Computed values

DFT (r2SCAN) run on indium antimonate (InSbO4) [P2/c] finished: net spin moment = 0.00 μ_B/atom